{"formula": "cubic InCoO₃", "sg": "Pm-3m, cubic", "xc": "revPBE", "density of states within about 0.2 eV of the Fermi level [states/eV per atom]": 0.737, "spin polarisation near the Fermi level [%]": -67.95, "largest spin moment on one atom [μB]": 1.089}
{"formula": "ZrTiPdSi3", "sg": "Amm2", "xc": "GGA-PBEsol", "density of states within about 0.2 eV of the Fermi level [states/eV per atom]": 0.702}
{"formula": "tetragonal PtGe₃Se₃Te", "sg": "P4/mmm, tetragonal", "case": "uniaxial strain ε = +1% along [110]", "xc": "LDA", "remark": "doubtful", "density of states within about 0.2 eV of the Fermi level [states/eV per atom]": 0.256}
{"formula": "NiAuMg2", "sg": "P4/mmm", "xc": "GGA-PBE", "density of states within about 0.2 eV of the Fermi level [states/eV per atom]": 0.456, "mean Fermi velocity [10⁵ m/s]": 6.741}